Calculated properties

At the CCSD(T)//ωB97X-D3(BJ) level, the gas-phase ion-pair formation e⁻ + GaMe2(iBu) → GaMe2⁻ + iBu⁺ (rearranged) + e⁻ (remark: not checked against measurements) shows a thermodynamic threshold (T = 0 K) of 8.72 eV.

According to DFT (LDA), Ba-alloyed SrTiO3 perovskite with 4 Ba on the Sr sublattice per 8 formula units (one quasi-random cell, (111) film clamped to the lattice of SrRuO3, space group Cc, pseudocubic axes a ≤ b ≤ c, single domain at 0 K and fixed strain) (remark: the same calculation in r2SCAN+rVV10 missed its lab check; functionals disagree over twofold along one direction; for one orientation of the dopants; the cell is polar, so this may be a frozen ferroelectric's response; omits the quantum motion that keeps real SrTiO3 non-polar) has a smallest principal component of the static permittivity tensor of 318, a second-largest principal static dielectric constant of 358 and a max. principal static k-value of 405.